Q: What does r²SCAN+rVV10 give for the (11-1) surface of C12H12Cl4Cu2N6 (C2/c) (ending in H (out of 3 H) over 2 H (out of 3 H) and 2 H)?
A: The calculated band gap energy at the crystal face is 1.07 eV.

Q: What does r2SCAN give for a (001) slab of MoYN3 (C2/c) (outermost layer N, subsurface 2 N)?
A: The calculated band gap energy at the crystal face is 1.92 eV.

Task: estimate the r2SCAN result for a (001) slab of InYO3 (Pnma) (outermost layer O, subsurface 2 O and Y).
Answer: calculated band gap energy at the crystal face 2.41 eV

Q: What does r2SCAN give for the (001) surface of Pr(HF)(BF4)2F (P21/m) (ending in 2 F (out of HF3) over B, F, F, HF (out of HF3) and F) (remark: 4f levels left out)?
A: The calculated band gap energy at the crystal face is 6.55 eV.

Task: estimate the r2SCAN result for a (10-1) slab of VMgBiO5 (P21/c) (outermost layer half a plane of O, subsurface half a plane of O, O, BiMg, O, V, 2 O, V, O, BiMg, O, 2 O, 2 O and O).
Answer: calculated band gap energy at the crystal face 3.22 eV

Q: What does r²SCAN+rVV10 give for the (10-1) surface of LiBa2GaS4 (P21/m) (ending in Li over Ba)?
A: The calculated band gap energy at the crystal face is 2.47 eV.

Task: estimate the r²SCAN+rVV10 result for the (110) surface of Tl4Ta2S11 (P-1) (ending in TlS3 over Tl).
Answer: calculated band gap energy at the crystal face 1.59 eV

Task: estimate the r2SCAN result for a (0001) slab of TaRuSrO6 (P312) (outermost layer half a plane of Sr, subsurface 3 O).
Answer: calculated band gap energy at the crystal face 1.33 eV

Q: What does r2SCAN give for the (100) surface of Y(SeO3)F (P21/m) (ending in F over Se)?
A: The calculated band gap energy at the crystal face is 4.46 eV.

Task: estimate the r²SCAN+rVV10 result for a (110) slab of C12H12HoNaO12 (C2221) (outermost layer 2 H (out of H2O), subsurface O (out of H2O) and H) (remark: 4f levels left out).
Answer: calculated band gap energy at the crystal face 2.93 eV

Q: What does r2SCAN give for the (001) surface of Li2CuO2 (C2/m) (ending in Li over O)?
A: The calculated band gap energy at the crystal face is 1.42 eV.

Q: What does r2SCAN give for a (001) slab of Zn5TeSe4 (I-4m2) (outermost layer half a plane of Zn, subsurface Se, Zn, Se, Zn and Te)?
A: The calculated band gap energy at the crystal face is 1.58 eV.

Q: What does r²SCAN+rVV10 give for a (010) slab of GaAgTeSe (Cc) (outermost layer AgTe, subsurface GaSe)?
A: The calculated band gap energy at the crystal face is 0.78 eV.

Task: estimate the r²SCAN+rVV10 result for the (1-10) surface of C12H24Br2FeN24O6 (P-1) (ending in H (out of 3 H) over BrO, 2 H (out of 3 H) and H).
Answer: calculated band gap energy at the crystal face 0.63 eV

Task: estimate the r2SCAN result for a (100) slab of CuLaBaS3 (Pnma) (outermost layer S, subsurface S (out of LaS), La (out of LaS) and Cu).
Answer: calculated band gap energy at the crystal face 0.90 eV

Q: What does r2SCAN give for a (010) slab of Ni6Ba8N7 (C2/c) (outermost layer 2 Ba, subsurface 2 N)?
A: The calculated band gap energy at the crystal face is 0.14 eV.

Q: What does r²SCAN+rVV10 give for the (010) surface of NaErCl4 (P2/c) (ending in 2 Cl over Na) (remark: 4f levels left out)?
A: The calculated band gap energy at the crystal face is 5.36 eV.

Q: What does r2SCAN give for a (101) slab of matlockite-type BaClF (outermost layer Cl, subsurface F)?
A: The calculated band gap energy at the crystal face is 5.56 eV.

Task: estimate the r2SCAN result for a (20-1) slab of CrBa2O5 (C2/m) (outermost layer 2 O, subsurface Cr).
Answer: calculated band gap energy at the crystal face 1.33 eV

Q: What does r²SCAN+rVV10 give for a (010) slab of Ge4Te3S (P2/c) (outermost layer Te, subsurface Te and 2 Ge)?
A: The calculated band gap energy at the crystal face is 0.40 eV.

Task: estimate the r2SCAN result for a (110) slab of B1 AlN (outermost layer half a plane of AlN, subsurface AlN).
Answer: calculated band gap energy at the crystal face 3.03 eV

Q: What does r²SCAN+U give for a (101) slab of MnCa2O4 (I4/mmm) (outermost layer half a plane of O, subsurface Ca)?
A: The calculated band gap energy at the crystal face is 0.93 eV.

Task: estimate the r2SCAN result for a (01-12) slab of Sr3LiSbO6 (R-3c) (outermost layer half a plane of LiSr, subsurface O).
Answer: calculated band gap energy at the crystal face 2.91 eV

Task: estimate the r2SCAN result for the (10-10) surface of Sr2MgH6 (P-3m1) (ending in H over Sr).
Answer: calculated band gap energy at the crystal face 2.44 eV